Calculations on MgCd8 [I4/mmm] with PET-OMAD-S (machine-learned potential) (remark: without LO-TO splitting) yield a highest Γ-point phonon frequency of 192 cm-1.
Calculations on Pb2MgSn2Se5 [R-3m] with PET-OMat-S (machine-learned potential) yield a lowest Γ-point phonon frequency excluding acoustic modes (imaginary reported as negative) of 32.31 cm-1.
Calculations on TaBiS4 [Pnna, No. 52] with hybrid DFT (HSE06) yield a strong-absorption onset (α = 10 μm⁻¹) of 1.451 eV, a reflectivity R(λ = 589 nm) of 51.02 %, a 589 nm refractive index of 4.747, an imaginary part of the refractive index at 589 nm of 2.396, a 193 nm refractive index of 1.634 and an imaginary part of the refractive index at 193 nm of 1.775.
With MACE-MPA-0 (machine-learned potential), we obtain for Cd3HgSe2Te2 [R3m, No. 160] an atomic volume of 33.5 A^3/atom.
Calculations on Zn3Pt12Cr [P4/mmm, No. 123] with hybrid DFT (HSE06) (remark: doubtful: it includes the strain energy of another functional's geometry) yield a formation energy per atom of -0.42 eV atom⁻¹.
With DFT (r2SCAN), we obtain for AuLiCl2 [R-3m, No. 166] a formation energy per atom of -1.18 eV atom⁻¹.
With PET-OMAD-S (machine-learned potential), we obtain for HgCdSe2 [Fd-3m, No. 227] an energy relative to the ordered P4/mmm structure of 13.37 meV atom⁻¹.
With rVV10, we obtain for C2I4O2Pt2 [C2/c, No. 15] (at 4 GPa) a directionally averaged hole effective mass (harmonic mean) of 1.458 m_0.
Calculations on TiCaF6 [Fm-3m, No. 225] (-1% biaxial strain parallel to (001)) with DFT (PBEsol) (remark: doubtful) yield a CBM effective mass of 4.21 m_0.
Calculations on Ni8IrCoNb2 [P-4m2, No. 115] with DFT (PBEsol) yield an electronic DOS in a window of about ±0.4 eV centered on the Fermi energy of 1.091 states/eV per atom, a spin polarization around the Fermi energy of -27.25 % and a largest atomic spin magnetic moment of 1.444 μ_B.
With GFN1-xTB (tight binding), we obtain for TiS2 [P63/mmc, No. 194] (remark: doubtful: it relaxed to a cell whose proportions differ from the given one's by over 8%) an electronic DOS in a window of about ±0.2 eV centered on the Fermi energy of 1.321 states/eV per atom and an energy relative to the 1T phase of 139.5 meV atom⁻¹.
With DFT (r2SCAN), we obtain for CrPt2Al4 [R-3m] an elastic-constant Debye temperature TD of 435.0 K.
Calculations on AlMg2LiSe4 [I-4, No. 82] with DFT (r2SCAN) yield a theoretical electronic band gap of 3.33 eV.
With r2SCAN+D3(BJ)-ATM, we obtain for C4H6N6O3 [C2/c] (at 4 GPa) (remark: doubtful) a directionally averaged hole effective mass (harmonic mean) of 3.151 m_0.
With r2SCAN+SOC, we obtain for TaPd3TeSe7 [Pm, No. 6] an electronic DOS in a window of about ±0.4 eV centered on the Fermi energy of 0.375 states/eV per atom.
Calculations on Ru2MoTi [P4/mmm, No. 123] (+1.6% biaxial strain parallel to (100)) with PET-MAD-S 1.6 (machine-learned potential) yield an E_strained − E_unstrained of 8.533 meV atom⁻¹ and an avg. in-plane stress (+ = tension) of 5.953 GPa.
With DFT-LDA, we obtain for 87R-SiC a theoretical minimum direct band gap of 3.057 eV. Experiment gives SiC (3C, F-43m) a smallest direct gap of 6.0 eV (298 K).
With DFT (PBEsol), we obtain for LiNa3B4C4 [P-6m2, No. 187] an elastic stiffness coefficient c44 of 43.07 GPa and a Poisson's ratio (Voigt–Reuss–Hill average) of 0.194.
With DFT (PBEsol), we obtain for Ni5PdPt [Imm2, No. 44] a net magnetic moment μ of 0.56 μ_B/atom.
With r2SCAN+SOC, we obtain for Au2Ta2C [R-3m, No. 166] an atomic volume of 15.3 A^3/atom.
Calculations on AlPtCoTi [Pmma, No. 51] ([010] axis strained uniaxially by +0.75%) with DFT (r2SCAN) yield a longest Pt bond length in the first coordination shell of 2.860 angstrom and a mean strain normal to the load axis of -0.296 %.
With DFT (r2SCAN), we obtain for W7Nb2 [P-3m1, No. 164] a calculated density of 16.65 g/cm3, a nearest-neighbor distance averaged over all atoms of 2.747 angstrom, a lattice parameter a of 4.517 angstrom, a cell length c of 8.311 angstrom and an average Nb-site bond length (14 nearest neighbors) of 2.952 angstrom.
Calculations on Cs4Pb4I3Cl9 [Pm] (+1% biaxial strain in the (100) plane) with DFT (PBEsol) yield a theoretical electronic band gap of 2.53 eV.
With DFT (PBEsol), we obtain for Fe5Ge [P-3m1] (-0.5% biaxial strain in the (11-20) plane) an electronic DOS in a window of about ±0.2 eV centered on the Fermi energy of 0.814 states/eV per atom, a spin polarization around the Fermi energy of -22.25 %, a largest atomic spin magnetic moment of 2.359 μ_B, an E_strained − E_unstrained of 0.650 meV atom⁻¹ and an avg. in-plane stress (+ = tension) of -2.071 GPa.